{"compound": "Pb2GeF8", "space_group": "#12", "method": "r²SCAN", "mean distance from the Pb site to its 8 nearest neighbours [Å]": 2.579}